According to a mean-field microkinetic model on r2SCAN+rVV10//rev-vdW-DF2 (worse than guessing on published processes), thermal ALD of RuAl on Al-terminated RuAl(100) from RuF5, then Al(CH3)3 (doses: 10 Pa for 2 s then 100 Pa for 10 s, with 5 s purges) (remark: this model missed its lab check; saturation is unsure, as dense layers rebuild the surface; growth, off the film's composition; the co-reactant alone keeps depositing its own metal) has a net Al GPC at 300 °C of 1.1 atoms/nm² and a net Ru GPC at 300 °C of 0.55 atoms/nm².

At the harmonic transition-state theory on RPBE//rev-vdW-DF2 level, the surface dissociation step Al(C2H5)2Cl* + * → Al(C2H5)2* + Cl* on Al/Co-terminated CoAl(110) shows a log10 kf(200 °C) in s⁻¹ of 13.0, a log10 kf(300 °C) in s⁻¹ of 13.1, a log10 kf(400 °C) in s⁻¹ of 13.1, a log10 of the reverse rate constant in s⁻¹ at 300 °C, per site at unit coverages of 11.4 and a log10 of the fraction of gas-phase collisions with the surface that lead to reaction at 300 °C of -1.7.